DFT results

Compound; Case; Theory; Remark; Result
B1 MgO; Sc substituting for Mg next to Li substituting for Mg, charge +1, spin 1/2, about Cs symmetry, nucleus: O with 5 Mg at 2.06 to 2.11 Å and 1 Li at 2.07 Å, 2.99 Å from the atom with the most spin, mean of 2 alike; PBEsol on HSE06 geometries; HSE06, which gave the structure, may spread the hole too far; "isotropic ¹⁷O hyperfine coupling a -2.22 MHz; axial ¹⁷O hyperfine coupling b (A∥ = a + 2b) -9.65 MHz; quadrupole coupling eQVzz/h of ¹⁷O -1.14 MHz; net spin on the atom (in its Voronoi cell) 0.063 electrons"
clean a-HfO2 slab; "surface Hf atom (bonded to 5 O, and to Cl of the adsorbate; 1.7 Å below the adsorbate-free surface's top heavy atom) beside reacted HCl (split into Cl (on Hf) and H (on O)), coverage 0.84 × 10¹⁴ cm⁻²"; r2SCAN+rVV10; "one small patch, and a learned potential made the glass; other products may be lower"; "shortest bond length Hf-O 2.05 Å; longest bond length Hf-O 2.22 Å; bond length Hf-Cl (to the adsorbate) 2.39 Å"